DFT results

compound	system	functional	remark	isotropic ¹¹⁵In hyperfine coupling [MHz]	principal ¹¹⁵In hyperfine value (smallest in size) [MHz]	principal ¹¹⁵In hyperfine value (middle in size) [MHz]	principal ¹¹⁵In hyperfine value (largest in size) [MHz]
amorphous InGaZnO_x (In/Ga/Zn molar ratio 2/1/3)	In atom (neighbours O at 2.06, 2.06, 2.08, 2.17 and 2.29 Å; nearest metal Zn at 3.28 Å; 4.36 Å from the defect) at an O vacancy (charge +1; the missing O was bonded to 2 In and 2 Zn; nearest metals Zn at 2.0 Å, In at 2.0 Å, In at 2.4 Å, Zn at 2.8 Å and In at 3.4 Å)	r²SCAN	not checked against measurements; a learned potential made the glass; it may ionize in a larger cell; this method's Ga and In couplings were 30 to 70% too small in two measured radicals; the isotropic part lacks core polarization; this form is never the stable one in HSE06	83.3	82.4	83.1	84.5